Simulation summary

r²SCAN gives VWSi2 [P2/m] a cell volume per atom of 13.7 Å³ per atom.
r²SCAN gives Co4YSi [P-6m2, No. 187] a formation energy of -0.28 eV per atom.
r²SCAN gives PtZn3O5 [Pmn21, No. 31] a formation energy of -1.31 eV per atom.
r2SCAN+U predicts that FeScO3 [P63/mmc] has a stabilisation energy of the lowest-energy order found (collinear or non-collinear) with respect to the candidate's own magnetic order of 15.0 meV per magnetic atom, an energy gain of noncollinear order at fixed geometry of 19.8 meV per magnetic atom, an angle between the nearest non-collinear spins of 120 °, a noncollinear stabilization energy relative to the most stable collinear configuration of 15.0 meV per magnetic atom, an energy gain of noncoplanar order over the lowest coplanar or collinear state of 0.0 meV per magnetic atom and an energy of the FM state above the lowest magnetic order (collinear or noncollinear) of 232 meV per magnetic atom.
r²SCAN predicts that AlPt3O2 [R-3m, No. 166] has a total magnetic moment per atom of 0.00 μ_B/atom.
r2SCAN+rVV10 gives Sr5Bi6NiO12Br6 [Amm2] a cell volume per atom of 20.3 Å³ per atom.
r²SCAN gives Al4CoFe [P4/mmm, No. 123] (non-spin-polarized) a cell volume per atom of 12.5 Å³ per atom.
r²SCAN predicts that the (100) surface of RbAg(NO3)F [Pnn2] has a surface energy per unit area of 0.26 J m-2.
r²SCAN gives VBeCsS3 [Cmcm, No. 63] a formation energy of -1.29 eV per atom.
r2SCAN+rVV10 predicts that Ag2RhSiSe5 [P21/m] has a ρ_calc of 5.85 g/cm3, a ΔE vs. competing phases of 56 meV/atom and a cohesion energy of 3.73 eV per atom.
r²SCAN gives ZrCaSrTe4 [P2/m, No. 10] a cell volume per atom of 37.2 Å³ per atom.
r²SCAN predicts that CrGe3 [P6/mmm] (no spin) has a formation energy of 0.31 eV per atom.